Within r2SCAN, the tetragonal La₃Cr₂N₆ (101) surface in I4/mmm, #139 (t_film = 3.7 Å) (remark: doubtful) is found to have a total magnetic moment per atom of 0.27 μ_B/atom.
MoCS in Cmc21 was studied in PET-OMat-S (machine-learned potential) (remark: without LO-TO splitting), where its top zone-centre optical mode equals 732 cm^-1.
The (311) surface of VRh3 in Pm-3m (5.7 Å film) was studied in r2SCAN, where its work function φ equals 4.40 eV.
the monoclinic Pd₃AsSe (100) surface in C2/m, #12 (t_film = 15.3 Å) was studied in HSEsol, where its work function φ equals 4.99 eV.
Cl substituting for Br (site 1 of 2) in Li2BrI in Cm (1 in 12) was studied in r2SCAN, where its substitution energy E_sub equals -0.40 eV.
Within GAM, Ag5In in R3m (remark: doubtful) is found to have a density of states within about 0.4 eV of the Fermi energy of 0.249 states/eV per atom.
Within LDA, the monoclinic TeSe₅ (100) surface in C2, #5 (t_film = 21.1 Å) is found to have an E_vac − E_VBM of 5.65 eV.
the monoclinic ScNi₈P₂ (001) surface in C2/m, #12 (t_film = 6.7 Å) was studied in MACE-MPA-0 (machine-learned potential), where its γ_surf equals 2.05 J/m².